Calculated properties

- monoclinic MoZn8P8Se7S16 [Cm]: G0W0 from r²SCAN (with r²SCAN's spin-orbit coupling added) theoretical lowest direct G₀W₀ quasiparticle gap including SOC 1.33 eV, theoretical G₀W₀+SOC gap difference E_g(direct) − E_g(fundamental) 0.18 eV
- triclinic CdGe2O5 [P-1]: r²SCAN ρ 6.21 g/cc, decomposition energy (negative if stable) 12 meV per atom, cohesion energy 4.55 eV atom⁻¹
- Cd3BeS4 [I-42m]: HSE06 theoretical direct band gap 2.70 eV, theoretical E_gap with SO coupling 2.67 eV, ρ 4.46 g/cc, decomposition energy (negative if stable) 38 meV per atom
- LuYO2(O2) [P3m1]: r²SCAN+rVV10 E_form -3.13 eV atom⁻¹
- tetragonal Pt5Co4 [I4/mmm]: r²SCAN modulus of rigidity 97 GPa, E 257 GPa
- orthorhombic Zn2HgS3 [Fdd2]: r²SCAN+rVV10 theoretical band gap 1.45 eV
- CaNiGe3 [I4mm]: r²SCAN mean atomic volume 18.1 Å³ per atom
- trigonal Sn2Na2Ge2O7 [P-3]: HSE06 theoretical direct band gap 3.79 eV, theoretical E_gap with SO coupling 2.74 eV
- tetragonal ordered Hf0.5Zr2Ti0.5Si2 (210) surface [P4/m]: r²SCAN E_surf 2.25 J/m2
- tetragonal Ga5Zn3Ca2 [P-4m2]: r²SCAN+rVV10 ρ 5.57 g/cc, decomposition energy (negative if stable) -3 meV per atom, cohesion energy 2.89 eV atom⁻¹, DOS at E_F 0.27 per eV per atom
- triclinic Ga4Ba3O9 [P-1]: r²SCAN mean atomic volume 16.8 Å³ per atom
- cubic BiNb3 (211) surface [Pm-3n]: r²SCAN workfunction 3.78 eV